Simulation summary

Crystal; Case; Method; Remark; Reaction Gibbs energy at 25 °C and 1 bar partial pressure of each gas [eV]; Reaction Gibbs energy at 400 °C and 1 bar partial pressure of each gas [eV]; Reaction Gibbs energy at 900 °C and 1 bar partial pressure of each gas [eV]
amorphous La2Si2O7; reaction Si-O + H2 → Si-H + H-O of one molecule with one Si-O bond, at one 1.64 Å bond picked for a low product, with the attacked Si bonded to 4 O, and the leaving O to 1 Si and 2 La at angles of 96° and 108° to the bond; r2SCAN+rVV10; "this method missed its lab check on reaction energies; a learned potential made the glass; other bonds change too; the search is unsure in glasses with a metal"; 0.88; 1.33; 1.93
amorphous Nb2O5; reaction Nb-O + HF → Nb-F + H-O of one molecule with one Nb-O bond, at one 1.88 Å bond picked for a low product, with the attacked Nb bonded to 5 O, and the leaving O to 2 Nb at an angle of 99° to the bond; r2SCAN+rVV10; "this method missed its lab check on reaction energies; a learned potential made the glass; other bonds change too; the search is unsure in glasses with a metal; the molecule splits at another bond first; the attacked bond doesn't fully break"; -1.17; -0.57; 0.22